Computed values

majindeite (Mg2Mo3O8), manganese dopant on a molybdenum site, on 1 of 6 sublattice sites; r2SCAN+rVV10 (remark: doubtful: a label or description may not fit the structure that was computed); total magnetic moment per cell 1 μ_B; max. atomic spin moment m_s 1.950 μ_B
CsNa2As (Pmmn, no. 59), cadmium dopant on a sodium site, on 1 of 16 sublattice sites; SCAN+rVV10 (remark: doubtful: the moment doesn't fit the electron count, so bands are partly filled on this k-mesh); total magnetic moment per cell 0.750 μ_B; max. atomic spin moment m_s 0.072 μ_B
Ba4MnTaO8 (Cmmm, no. 65), neutral interstitial hydrogen, simulation box of 28 atoms; mBEEF; total magnetic moment per cell 9 μ_B; max. atomic spin moment m_s 4.458 μ_B
Ga4P3As (Cmc21), neutral As vacancy, 32-atom cell; DD-PBE0 (remark: doubtful); total magnetic moment per cell 0.500 μ_B; max. atomic spin moment m_s 0.066 μ_B
kagome-staircase Ni3V2O8, nitrogen dopant on an oxygen site (site 2 of 3), on 1 of 16 sublattice sites; PBEsol; total magnetic moment per cell 11 μ_B; max. atomic spin moment m_s 1.466 μ_B
In2Al4P5As (P3m1, no. 156), tin dopant on an indium site (site 1 of 2), 25% Sn substitution; r2SCAN (remark: doubtful); total magnetic moment per cell 0.444 μ_B; max. atomic spin moment m_s 0.110 μ_B
pyrite PtN2, tungsten dopant on a platinum site, on 1 of 8 sublattice sites; vdW-DF-cx+U; total magnetic moment per cell 2 μ_B; max. atomic spin moment m_s 1.422 μ_B
In4Al2NP5 (Pm), Sn substituting for P (site 4 of 5), 1 in 10; vdW-DF-cx (remark: doubtful: the moment doesn't fit the electron count, so bands are partly filled on this k-mesh); total magnetic moment per cell 0.556 μ_B; max. atomic spin moment m_s 0.180 μ_B
ordered InP0.75Sb0.25 (Pmm2, no. 25), neutral missing antimony atom, simulation box of 32 atoms; r2SCAN+D3(BJ)-ATM; total magnetic moment per cell 0.994 μ_B
eulytite (Bi4Si3O12), platinum dopant on a bismuth site, on 1 of 8 sublattice sites; r2SCAN; total magnetic moment per cell 1 μ_B; max. atomic spin moment m_s 0.517 μ_B
Mg2CdZn2Se5 (P1, no. 1), neutral zinc on the selenium site (next to 1 Cd and 3 Mg), simulation box of 30 atoms; PBEsol (remark: doubtful: the moment doesn't fit the electron count, so bands are partly filled on this k-mesh); total magnetic moment per cell 1.875 μ_B; max. atomic spin moment m_s 0.244 μ_B
B20 PtAl (P213), Mo substituting for Al, 1 in 16; PBEsol (remark: doubtful); total magnetic moment per cell 0.316 μ_B
Ti2Mo5CrN8 (P3m1, no. 156), boron dopant on a nitrogen site (site 4 of 8), 3.12% B substitution; HSE06; total magnetic moment per cell 11.65 μ_B; max. atomic spin moment m_s 2.521 μ_B
Mn2CoGa (F-43m), V substituting for Co, 1 in 8; r2SCAN (remark: doubtful); total magnetic moment per cell 60.01 μ_B; max. atomic spin moment m_s 3.700 μ_B
K3LiIrO4 (C2/c, no. 15), neutral missing potassium atom (4-fold site), simulation box of 36 atoms; r2SCAN+D3(BJ)-ATM; total magnetic moment per cell 11 μ_B; max. atomic spin moment m_s 1.285 μ_B
BSF (Amm2, no. 38), neutral interstitial lithium, simulation box of 24 atoms; LDA (remark: doubtful); total magnetic moment per cell 0.000 μ_B; max. atomic spin moment m_s 0.000 μ_B
BaMnCO3F2 (P63/m, no. 176), strontium dopant on a barium site, on 1 of 6 sublattice sites; LDA+U; total magnetic moment per cell 30 μ_B; max. atomic spin moment m_s 4.620 μ_B
In5Ga3Se5S3 (P3m1, no. 156), neutral missing indium atom (site 4 of 5), simulation box of 48 atoms; r2SCAN (remark: doubtful: the moment doesn't fit the electron count, so bands are partly filled on this k-mesh); total magnetic moment per cell 0.875 μ_B; max. atomic spin moment m_s 0.090 μ_B
AgTlVF6 (F-43m, no. 216), neutral missing vanadium atom, simulation box of 36 atoms; HSEsol; total magnetic moment per cell 1.003 μ_B; max. atomic spin moment m_s 0.232 μ_B
gamma-GaSe (R3m, no. 160), rhodium dopant on a gallium site (site 1 of 2), on 1 of 14 sublattice sites; LDA; total magnetic moment per cell 1.963 μ_B; max. atomic spin moment m_s 0.880 μ_B
RbC2N2I3 (Pmmn, no. 59), selenium dopant on an iodine site (1-fold site), on 1 of 12 sublattice sites; vdW-DF2; total magnetic moment per cell 1.013 μ_B; max. atomic spin moment m_s 0.307 μ_B
tetragonal LaVO4 (I41/amd, no. 141), palladium dopant on a vanadium site, on 1 of 6 sublattice sites; PBEsol; total magnetic moment per cell 1 μ_B; max. atomic spin moment m_s 0.318 μ_B
SrNiTeO6 (P312, no. 149), neutral strontium self-interstitial, simulation box of 27 atoms; optB86b-vdW; total magnetic moment per cell 2 μ_B; max. atomic spin moment m_s 0.680 μ_B
ScCu4In3O8 (P2/m, no. 10), phosphorus dopant on an oxygen site (site 2 of 4), on 1 of 16 sublattice sites; r2SCAN+rVV10; total magnetic moment per cell 1 μ_B; max. atomic spin moment m_s 0.184 μ_B